[transition-state theory on r²SCAN+rVV10] amorphous Si3N4, surface groups: 4.3 NH2/nm² + 4.3 NH/nm², reaction Ru(tmm)(CO)3 → Ru(tmm)(CO)2* + CO (Ru(tmm)(CO)3 = tricarbonyl(trimethylenemethane)ruthenium) at a full inhibitor layer of benzotriazole (bound by benzotriazole + NH2* → C6H4N3* + NH3; 3.4 per nm²), less one molecule per cell,, lateral cell area 1.16 nm², under 10 Pa of gas (remark: not checked against measurements; an unconfirmed saddle; its edge-sharing tetrahedra may be unusually reactive; one patch of a glass that a learned potential made; the slab has a lower form; with estimated vibrations): log10 of the net rate per site in s⁻¹, ignoring competing reactions (150 °C) = -15.0, log10 of the net rate per site in s⁻¹, ignoring competing reactions (250 °C) = -12.2, log10 of the net rate per site in s⁻¹, ignoring competing reactions (350 °C) = -10.2
[transition-state theory on r²SCAN+rVV10] clean TiN(100), reaction Ru(tmm)(CO)3 → Ru(tmm)(CO)2* + CO* (Ru(tmm)(CO)3 = tricarbonyl(trimethylenemethane)ruthenium) at a full inhibitor layer of pyrrole (bound by pyrrole → C4H4N* + ½ H2; 3.9 per nm²), less one molecule per cell,, lateral cell area 1.78 nm², under 10 Pa of gas (remark: not checked against measurements; no saddle was found; the inhibitors move aside, over an unknown barrier; the product can fall back, so it assumes a further step that takes 1 s; the products lie above the transition state; with estimated vibrations): log10 of the net rate per site in s⁻¹, ignoring competing reactions (150 °C) = -14.7, log10 of the net rate per site in s⁻¹, ignoring competing reactions (250 °C) = -14.0, log10 of the net rate per site in s⁻¹, ignoring competing reactions (350 °C) = -13.9
[transition-state theory on rev-vdW-DF2//r²SCAN+rVV10] bare Mo(110), reaction RuCp2 → Ru(C5H5)* + C5H5* (RuCp2 = bis(cyclopentadienyl)ruthenium), 1.12 nm² cell, gas at 10 Pa (remark: this method missed its lab check on sticking probabilities; a higher saddle may lie on the way; crowded by its periodic images; the adsorbed molecule has a nearly broken bond; the product can fall back, so it assumes a further step that takes 1 s; with estimated vibrations): log10 of the net rate per site in s⁻¹, ignoring competing reactions (150 °C) = 0.4, log10 of the net rate per site in s⁻¹, ignoring competing reactions (250 °C) = 2.7, log10 of the net rate per site in s⁻¹, ignoring competing reactions (350 °C) = 3.2, log10 of the net rate per site in s⁻¹, ignoring competing reactions (450 °C) = 2.7
[transition-state theory on optB88-vdW//r²SCAN+rVV10] amorphous HfO2 with 6.7 OH per nm², reaction O-H* + HfCp(NMe2)3 → O-Hf(C5H5)(NMe2)2* + HNMe2 (HfCp(NMe2)3 = (cyclopentadienyl)tris(dimethylamido)hafnium) at a full inhibitor layer of hexanethiol (bound by HexSH + OH* → C6H13S* + H2O; 4.2 per nm²), 1.19 nm² cell, gas at 10 Pa (remark: not checked against measurements; from a constrained structure, not a true saddle; one patch of a glass that a learned potential made; the final products' energy is unknown; with estimated vibrations): log10 of the net rate per site in s⁻¹, ignoring competing reactions (150 °C) = -61.5, log10 of the net rate per site in s⁻¹, ignoring competing reactions (250 °C) = -51.1, log10 of the net rate per site in s⁻¹, ignoring competing reactions (350 °C) = -44.0
[transition-state theory on optB88-vdW//r²SCAN+rVV10] amorphous Al2O3 with 7.2 OH per 100 Å² of surface, reaction O-H* + MoOCl4 → O-MoOCl3* + HCl, lateral cell area 1.11 nm², under 10 Pa of gas (remark: r2SCAN+rVV10 missed its lab check on sticking probabilities; includes a surface proton's move; one patch of a glass that a learned potential made; other bonds change too; the slab has a lower form): log10 of the net rate per site in s⁻¹, ignoring competing reactions (150 °C) = 4.2, log10 of the net rate per site in s⁻¹, ignoring competing reactions (250 °C) = 4.2, log10 of the net rate per site in s⁻¹, ignoring competing reactions (350 °C) = 4.1, log10 of the net rate per site in s⁻¹, ignoring competing reactions (450 °C) = 4.1
[transition-state theory on HSE06-D3(BJ)//r²SCAN+rVV10] hydroxylated wz-ZnO(0001) slab with a bridging OH surface density of 5.6 nm⁻², reaction SiMe3(NMe2) → SiMe3* + NMe2* (SiMe3(NMe2) = (dimethylamino)trimethylsilane), lateral cell area 1.08 nm², under 10 Pa of gas (remark: r2SCAN+rVV10 missed its lab check on sticking probabilities; includes a rearrangement of the surface; other bonds change too; the polar slab has an unscreened field; the product can fall back, so it assumes a further step that takes 1 s; the saddle may be that of another motion): log10 of the net rate per site in s⁻¹, ignoring competing reactions (150 °C) = 0.7, log10 of the net rate per site in s⁻¹, ignoring competing reactions (250 °C) = -0.1, log10 of the net rate per site in s⁻¹, ignoring competing reactions (350 °C) = -0.6, log10 of the net rate per site in s⁻¹, ignoring competing reactions (450 °C) = -2.0
[transition-state theory on rev-vdW-DF2//r²SCAN+rVV10] amorphous WO3 with 4.1 OH/nm² (model of the native oxide on W), reaction O-H* + MoCl5 → O-MoCl4* + HCl at a full inhibitor layer of butanethiol (bound by BuSH + OH* → C4H9S* + H2O; 4.1 per nm²), less one molecule per cell,, lateral cell area 1.46 nm², under 10 Pa of gas (remark: not checked against measurements; a structure isn't fully relaxed; from a constrained structure, not a true saddle; one patch of a glass that a learned potential made; the constraint may raise the top; the true top may be higher; with estimated vibrations): log10 of the net rate per site in s⁻¹, ignoring competing reactions (250 °C) = -7.3, log10 of the net rate per site in s⁻¹, ignoring competing reactions (400 °C) = -5.8, log10 of the net rate per site in s⁻¹, ignoring competing reactions (550 °C) = -4.7
[transition-state theory on r²SCAN+rVV10] amorphous SiO2 with a methylated surface, used as a model of SiOCH, having 2.8 Si-CH3 and 1.4 OH per square nanometer, reaction Si(nBu)(OH)3 → C4H11O3Si* + H* (by O-H scission, opening one of the surface's Si-O bonds; Si(nBu)(OH)3 = butyltrihydroxysilane), lateral cell area 1.45 nm², under 10 Pa of gas (remark: this method missed its lab check on sticking probabilities; one patch of a glass that a learned potential made; the product can fall back, so it assumes a further step that takes 1 s; the slab may have a lower form): log10 of the net rate per site in s⁻¹, ignoring competing reactions (150 °C) = -0.1, log10 of the net rate per site in s⁻¹, ignoring competing reactions (250 °C) = -1.8, log10 of the net rate per site in s⁻¹, ignoring competing reactions (350 °C) = -4.0, log10 of the net rate per site in s⁻¹, ignoring competing reactions (450 °C) = -5.5
[transition-state theory on ωB97M-V//r²SCAN+rVV10] amorphous TiO2 with 4.1 OH per nm², reaction [C5H7O2]* + MoO2Cl2 → Cl* + [C5H7O2]MoO2Cl* at a full inhibitor layer of acetylacetone (enol) (bound by Hacac + OH* → C5H7O2* + H2O; 2.0 per nm²), less one molecule per cell,, 1.46 nm² cell, gas at 10 Pa (remark: not checked against measurements; one patch of a glass that a learned potential made; the product can fall back, so it assumes a further step that takes 1 s; with estimated vibrations): log10 of the net rate per site in s⁻¹, ignoring competing reactions (250 °C) = -4.4, log10 of the net rate per site in s⁻¹, ignoring competing reactions (400 °C) = -6.4, log10 of the net rate per site in s⁻¹, ignoring competing reactions (550 °C) = -7.6
[transition-state theory on r²SCAN+rVV10] clean Cu(111) surface, reaction Ru(EtCp)(NC4H4) → C11H12NRu* + H* (by C-H scission; Ru(EtCp)(NC4H4) = (ethylcyclopentadienyl)(pyrrolyl)ruthenium), lateral cell area 0.88 nm², under 10 Pa of gas (remark: this method missed its lab check on sticking probabilities; a lower, reacted state exists; assumes that the H is carried off; crowded by its periodic images; with estimated vibrations): log10 of the net rate per site in s⁻¹, ignoring competing reactions (150 °C) = -2.7, log10 of the net rate per site in s⁻¹, ignoring competing reactions (250 °C) = 0.4, log10 of the net rate per site in s⁻¹, ignoring competing reactions (350 °C) = 0.9, log10 of the net rate per site in s⁻¹, ignoring competing reactions (450 °C) = 0.8
[transition-state theory on optB88-vdW//r²SCAN+rVV10] bare Co(0001), reaction Ru(dmbd)(CO)3 → Ru(dmbd)(CO)2* + CO* (Ru(dmbd)(CO)3 = tricarbonyl(2,3-dimethylbutadiene)ruthenium), 0.84 nm² cell, gas at 10 Pa (remark: r2SCAN+rVV10 missed its lab check on sticking probabilities): log10 of the net rate per site in s⁻¹, ignoring competing reactions (150 °C) = 4.2, log10 of the net rate per site in s⁻¹, ignoring competing reactions (250 °C) = 4.1, log10 of the net rate per site in s⁻¹, ignoring competing reactions (350 °C) = 4.1, log10 of the net rate per site in s⁻¹, ignoring competing reactions (450 °C) = 4.1
[transition-state theory on rev-vdW-DF2//r²SCAN+rVV10] bare W(110), reaction SiMe2(C2H4CF3)(NMe2) → C7H15F3NSi* + H* (by C-H scission; SiMe2(C2H4CF3)(NMe2) = (dimethylamino)dimethyl(3,3,3-trifluoropropyl)silane), 1.13 nm² cell, gas at 10 Pa (remark: this method missed its lab check on sticking probabilities; assumes that the H is carried off): log10 of the net rate per site in s⁻¹, ignoring competing reactions (150 °C) = 4.3, log10 of the net rate per site in s⁻¹, ignoring competing reactions (250 °C) = 4.2, log10 of the net rate per site in s⁻¹, ignoring competing reactions (350 °C) = 3.8, log10 of the net rate per site in s⁻¹, ignoring competing reactions (450 °C) = 2.9
[transition-state theory on r²SCAN+rVV10] clean Ru(0001) surface, reaction [C4H9S]* + Ta(NMe2)5 → NMe2* + [C4H9S]Ta(NMe2)4 (Ta(NMe2)5 = pentakis(dimethylamido)tantalum) at a full inhibitor layer of butanethiol (bound by BuSH → C4H9S* + ½ H2; 5.7 per nm²), lateral cell area 1.57 nm², under 10 Pa of gas (remark: not checked against measurements; a surface atom is drawn up, over an unknown barrier; an inhibitor lifts off the surface, over an unknown barrier; from a constrained structure, not a true saddle; the final products' energy is unknown; with estimated vibrations): log10 of the net rate per site in s⁻¹, ignoring competing reactions (150 °C) = -95.7, log10 of the net rate per site in s⁻¹, ignoring competing reactions (250 °C) = -78.6, log10 of the net rate per site in s⁻¹, ignoring competing reactions (350 °C) = -67.0
[transition-state theory on ωB97M-V//r²SCAN+rVV10] (3 NH2 + 1 NH3) per 4 top Al atoms on AlN(0001), reaction N-H* + Mo(MeCp)(CO)2(NO) → N-Mo(CO)2(NO)* + MeCpH (Mo(MeCp)(CO)2(NO) = dicarbonyl(methylcyclopentadienyl)(nitrosyl)molybdenum), lateral cell area 1.00 nm², under 10 Pa of gas (remark: r2SCAN+rVV10 missed its lab check on sticking probabilities; a higher saddle may lie on the way; the polar slab has an unscreened field; with estimated vibrations): log10 of the net rate per site in s⁻¹, ignoring competing reactions (150 °C) = -31.7, log10 of the net rate per site in s⁻¹, ignoring competing reactions (250 °C) = -25.9, log10 of the net rate per site in s⁻¹, ignoring competing reactions (350 °C) = -21.9, log10 of the net rate per site in s⁻¹, ignoring competing reactions (450 °C) = -19.0
[transition-state theory on r²SCAN+rVV10] bare Si(100), with buckled dimers (p(2×2)), reaction PH3 → PH2* + H*, 1.18 nm² cell, gas at 10 Pa (remark: this method missed its lab check on sticking probabilities; a by-product's leaving isn't counted; a lower path may exist; the product can fall back, so it assumes a further step that takes 1 s): log10 of the net rate per site in s⁻¹, ignoring competing reactions (150 °C) = 4.6, log10 of the net rate per site in s⁻¹, ignoring competing reactions (250 °C) = 4.6, log10 of the net rate per site in s⁻¹, ignoring competing reactions (350 °C) = 4.5, log10 of the net rate per site in s⁻¹, ignoring competing reactions (450 °C) = 3.8
[transition-state theory on ωB97M-V//r²SCAN+rVV10] hydroxylated monoclinic ZrO2(-111) facet bearing 4.5 bridging OH groups per square nanometer, reaction [C4H8O]H* + HfCl4 → [C4H8O]HfCl3* + HCl at a full inhibitor layer of butanal (bound by butanal + H* → C4H9O*; 3.0 per nm²), lateral cell area 1.33 nm², under 10 Pa of gas (remark: not checked against measurements; an unconfirmed saddle; the separated products may be too high; with estimated vibrations): log10 of the net rate per site in s⁻¹, ignoring competing reactions (150 °C) = 4.2, log10 of the net rate per site in s⁻¹, ignoring competing reactions (250 °C) = 4.1, log10 of the net rate per site in s⁻¹, ignoring competing reactions (350 °C) = 4.1
[transition-state theory on HSE06-D3(BJ)//r²SCAN+rVV10] amorphous MoO3 with 4.1 OH per nm² (a model of molybdenum's native oxide), reaction [C4H9S]* + MoO2Cl2 → Cl* + [C4H9S]MoO2Cl at a full inhibitor layer of butanethiol (bound by BuSH + OH* → C4H9S* + H2O; 4.1 per nm²), 1.46 nm² cell, gas at 10 Pa (remark: not checked against measurements; no saddle was found; one patch of a glass that a learned potential made; the products lie above the transition state; with estimated vibrations): log10 of the net rate per site in s⁻¹, ignoring competing reactions (250 °C) = -12.2, log10 of the net rate per site in s⁻¹, ignoring competing reactions (400 °C) = -8.2, log10 of the net rate per site in s⁻¹, ignoring competing reactions (550 °C) = -5.7
[transition-state theory on HSE06-D3(BJ)//r²SCAN+rVV10] wurtzite CoO(0001) with 5.7 bridging OH per nm² (a model of cobalt's native oxide), reaction [C6H5N]H* + Ru(EtCp)2 → [C6H5N]Ru(EtCp)* + EtCpH (Ru(EtCp)2 = bis(ethylcyclopentadienyl)ruthenium) at a full inhibitor layer of aniline (bound by aniline + OH* → C6H6N* + H2O; 3.6 per nm²), 1.40 nm² cell, gas at 10 Pa (remark: not checked against measurements; from a constrained structure, not a true saddle; the final products' energy is unknown; with estimated vibrations): log10 of the net rate per site in s⁻¹, ignoring competing reactions (150 °C) = -63.8, log10 of the net rate per site in s⁻¹, ignoring competing reactions (250 °C) = -51.8, log10 of the net rate per site in s⁻¹, ignoring competing reactions (350 °C) = -43.6
[transition-state theory on rev-vdW-DF2//r²SCAN+rVV10] clean Pt(111) surface, reaction HfCl4 → HfCl3* + Cl* at a full inhibitor layer of ethanol (bound by EtOH → C2H5O* + ½ H2; 4.2 per nm²), less one molecule per cell,, lateral cell area 1.67 nm², under 10 Pa of gas (remark: not checked against measurements; a lower path may exist; from a constrained structure, not a true saddle; the inhibitors move aside, over an unknown barrier; the product can fall back, so it assumes a further step that takes 1 s; with estimated vibrations): log10 of the net rate per site in s⁻¹, ignoring competing reactions (150 °C) = -7.7, log10 of the net rate per site in s⁻¹, ignoring competing reactions (250 °C) = -6.3, log10 of the net rate per site in s⁻¹, ignoring competing reactions (350 °C) = -6.9
[transition-state theory on rev-vdW-DF2//r²SCAN+rVV10] clean NiAl(110), reaction Hf(NMe2)4 → Hf(NMe2)3* + NMe2* (Hf(NMe2)4 = tetrakis(dimethylamido)hafnium) at a full inhibitor layer of aniline (bound by aniline → C6H6N* + ½ H2; 4.3 per nm²), less one molecule per cell,, lateral cell area 0.92 nm², under 10 Pa of gas (remark: not checked against measurements; a structure isn't fully relaxed; a surface atom is drawn up, over an unknown barrier; crowded by its periodic images; from a constrained structure, not a true saddle; the final products' energy is unknown; with estimated vibrations): log10 of the net rate per site in s⁻¹, ignoring competing reactions (150 °C) = -31.2, log10 of the net rate per site in s⁻¹, ignoring competing reactions (250 °C) = -26.5, log10 of the net rate per site in s⁻¹, ignoring competing reactions (350 °C) = -23.3